First-principles data

Compound	Symmetry	System	Theory	Remark	Result	experiment
Ta2VFe	P4/mmm	(110) facet, 6.5 Å film	PBEsol+SOC	-	density of states N(E) averaged over approximately E_F ± 0.2 eV 1.331 states/eV per atom; highest spin moment of any atom 0.940 μB; largest orbital moment magnitude on any atom 0.061 μB	-
HfTiMoCo	F-43m	(110) facet, 6.6 Å film	DFT (LDA)	-	density of states N(E) averaged over approximately E_F ± 0.2 eV 1.344 states/eV per atom	-
Ti3MoSi4	Cmc21	(010) facet, 9.9 Å film	DFT-r2SCAN	-	vacuum work function 4.23 eV	-
Cr2Al	P-3m1	-	DFT-HSE06	doubtful: it includes the strain energy of another functional's geometry	ΔH_f 0.53 eV per atom	Cr2Al (C11, I4/mmm): formation enthalpy = -32.7 kJ/mol, or -0.113 eV/atom
Ge3Si	I-42d	(110) facet, 15.9 Å film, hydrogen-capped	HISS	-	valence band maximum below the vacuum level 4.88 eV	-
Ni3Au2CuSn6	P-31m	(10-10) facet, 18.3 Å film	N12	doubtful: it includes the strain energy of another functional's geometry	γ_surf 0.97 J m-2	-
TaW2Mo	F-43m	-	r²SCAN+SOC	-	density of states N(E) averaged over approximately E_F ± 0.2 eV 0.400 states/eV per atom; mean magnitude of the group velocity on the Fermi surface 7.555 10⁵ m/s	-
Fe6PdPt3Ni4	P1	-	DFT-r2SCAN	-	average volume per atom 12.7 Å³ per atom	-
KTiPSe5	P-1	-	DFT-HSE06	-	theoretical largest energy gap near the Fermi level 1.786 eV; theoretical occupied-unoccupied gap 1.786 eV	-
MgTa2O6	P42/mnm	iron atom occupying a magnesium lattice site (Fe_{Mg}), 1 in 4	DFT-HSE06	-	theoretical occupied-unoccupied gap 2.516 eV; net spin magnetization integrated over the cell 4 μB; highest spin moment of any atom 3.603 μB	-
Ba2YAg3Bi4	P-4m2	neutral Bi vacancy (site 1 of 3), 30-atom cell, from the pure elements	DFT-HSE06	doubtful: it includes the strain energy of another functional's geometry	ΔE_f 0.78 eV	-
ScAu5	C2/m	-	MS1	doubtful: it includes the strain energy of another functional's geometry	ΔH_f -0.48 eV per atom	-